DFT-LDA run on TaW2BC (Pmc21) finished: density of states within about 0.2 eV of the Fermi energy = 0.486 states/eV per atom